r2SCAN run on hexagonal NbNi₆Zr [No. 187] finished: V/N = 12.4 Å3/atom
r2SCAN run on cubic Ba₂LuO₆Ta [No. 225] (remark: no self-trapped carrier was found) finished: self-trapping energy of the electron polaron = 0.00 eV
r2SCAN run on trigonal C₃Nb₂Ti [No. 164], rich: C finished: surface energy of the most stable facet and termination in the C-rich limit = 1.63 J/m², electron work function for the energetically most favorable surface orientation and termination in the carbon-rich limit = 3.65 eV
PBEsol run on rhombohedral Sn₃Sr [No. 166], face: (0 0 1) finished: surface energy of the most stable (001) termination = 0.45 J/m², electron work function ϕ of the (001) facet in its energetically favoured termination = 3.50 eV
the study of a defect (r2SCAN, along one configuration coordinate) run on orthorhombic GaO₂Rb [No. 61], magnesium atom occupying a gallium lattice site finished: FWHM of the defect emission band at 300 K = 0.63 eV, Huang-Rhys factor of the defect = 18.9
HSE06 run on trigonal AgErTe₂ [No. 156] finished: mass per unit volume = 6.97 g cm⁻³, formation energy ΔEcp relative to the most competing phases = 13 meV/atom [experiment: density = 7.8 g/cm³ (trigonal, CuScS2 type, single crystal, X-ray)]
r2SCAN run on rhombohedral BRbS₂ [No. 167], (0001)-oriented surface finished: surface energy = 0.19 J/m²
r2SCAN run on trigonal Al₈Mg₃Na [No. 156] finished: V/N = 18.9 Å3/atom
r2SCAN run on CsCl-type GdCd [Pm-3m] finished: formation energy of the most stable exchange antisite pair = 1.56 eV
r2SCAN run on orthorhombic Ge₄Ti₅ [No. 62], (021)-oriented surface finished: work function = 4.12 eV
r2SCAN run on monoclinic Ag₃O₁₂V₄ [No. 13] finished: mass per unit volume = 4.34 g cm⁻³, formation energy ΔEcp relative to the most competing phases = 29 meV/atom, cohesive energy = 5.13 eV/atom
fully quasi-harmonic phonons in HSE06 (with r2SCAN's k-mesh correction) run on beta-FeP₄ finished: αV/3 (300 K, full QHA, HSE06) = 5.9 10⁻⁶/K
r2SCAN run on tetragonal NbO₄Ta [No. 88], (100)-oriented surface finished: surface energy = 1.15 J/m²
r2SCAN run on grossite Al₄CaO₇ finished: energy of the self-trapped hole level above the valence band maximum = 2.52 eV, self-trapping energy for holes = 0.94 eV
r2SCAN, against HSE06's band edges run on triclinic AgInS₅Zn₃ [No. 1], hydrogen interstitial finished: EC − ED = 0.49 eV, deepest defect transition level, from the nearer of the VBM and CBM = 0.49 eV, acceptor energy level EA measured from the top of the valence band = 1.92 eV, formation energy of interstitial H⁺ with the Fermi level at the valence band maximum = -0.01 eV
r2SCAN run on trigonal Fe₈Hf₃Mn [No. 156], (0001)-oriented surface finished: surface energy = 2.33 J/m²
r2SCAN, averaged at 300 K, over all directions run on cubic Na₃SbSe₄ finished: average hole effective mass = 1.29 m₀
r2SCAN run on Ti4CN3 [R-3m] finished: elongation of the equilibrium crystal shape = 1, equilibrium crystal shape (ECS) flatness = 1, relative area of the most exposed facet family in the Wulff construction = 100 %, weighted surface energy of the Wulff shape = 1.572 J/m², E_form (5 nm NP) = -1.579 eV/atom, equilibrium crystal shape (ECS) sphericity Ψ = 0.81
r2SCAN run on trigonal AgF₄La [No. 143] finished: V/N = 14.6 Å3/atom
the study of a defect (r2SCAN, against HSE06's band edges) run on monoclinic Cu₂GeHgS₂Se₂ [No. 5], phosphorus interstitial finished: defect formation enthalpy at mid-gap EF under the growth conditions most favourable to the defect = 2.03 eV, ΔEf of the interstitial (EF at mid-gap, μ of the pure element) = 1.76 eV
r2SCAN run on hexagonal O₉Ru₃Sr [No. 191] finished: shear modulus μ = 89 GPa, Young's modulus E = 229 GPa
r2SCAN run on tetragonal B₁₅Cu₁₆GaSe₃₂ [No. 82], (100)-oriented surface finished: surface energy = 1.27 J/m²
r2SCAN run on tetragonal Cu₂Lu₂Sn [No. 127] finished: compression modulus = 89 GPa
r2SCAN run on Zr8Sn4CN3 [P-3m1], (0001) surface finished: surface energy = 1.81 J/m²